DFT results

- NbMn2B4 in Immm: r2SCAN states at the Fermi level per eV per atom of its element (Nb 4d) 0.40, states at the Fermi level per eV per atom of its element (Mn 3d) 0.53, states at the Fermi level per eV per atom of its element (B 2p) 0.066
- Cs<sub>2</sub>KTlSb<sub>2</sub> in Ibam, #72: r²SCAN+rVV10 formation energy -0.53 eV per atom
- U<sub>2</sub>Ni<sub>3</sub>PtSi<sub>4</sub> in P-4m2, #115: r2SCAN nearest neighbours (Ni–Si) 2.27 Å, nearest neighbours (Pt–Si) 2.42 Å, nearest neighbours (U–Si) 3.05 Å
- InIrO<sub>4</sub> in P2<sub>1</sub>/c, #14: HSE06 electron mass in the lightest direction 0.78 m_e, electron density of states mass 3.3 m_e, effective density of conduction states at 300 K 1.5e+20 per cm³, hole mass 1.5 m_e, hole mass in the lightest direction 1.1 m_e, hole mass in the heaviest direction 2.2 m_e
- ZrNi5Si2 in Immm: r2SCAN mean Bader basin volume (Zr) 13.8 Å³, mean Bader basin volume (Ni) 12.5 Å³, mean Bader basin volume (Si) 11.7 Å³
- Sr<sub>2</sub>Pt<sub>3</sub>CuGa<sub>4</sub> in P-4m2, #115: r2SCAN quadrupole coupling size (Cu) 20.7 MHz, highest NQR line (Cu) 10.4 MHz
- Cs2KLuSb2 in Ibam: r²SCAN+rVV10 hole mass (along c) 0.45 m_e, hole mass (along a) 3.0 m_e
- FeNi<sub>5</sub>Cu<sub>2</sub> in I4/mmm, #139: r2SCAN nearest neighbours (Fe–Ni) 2.45 Å, nearest neighbours (Ni–Ni) 2.45 Å, nearest neighbours (Ni–Cu) 2.50 Å
- Sc<sub>2</sub>Ni<sub>3</sub>Al in P6<sub>3</sub>/mmc, #194: r2SCAN elastic constant (C11) 258 GPa, elastic constant (C12) 65.7 GPa, elastic constant (C13) 83.8 GPa, elastic constant (C33) 249 GPa, elastic constant (C44) 38.8 GPa
- C10H16Cl2N2O4 in P21/c: HSE06 calculated least direct gap 2.53 eV, calculated band gap with spin-orbit coupling 2.52 eV
- AuSbS in P2<sub>1</sub>3, #198: r2SCAN states at the Fermi level per eV per atom of its element (Au 5d) 0.28, states at the Fermi level per eV per atom of its element (Sb 5s) 0.039, states at the Fermi level per eV per atom of its element (Sb 5p) 1.07, states at the Fermi level per eV per atom of its element (S 3p) 0.25
- C2H4AgN5O5 in Cc: HSE06 calculated band gap 4.59 eV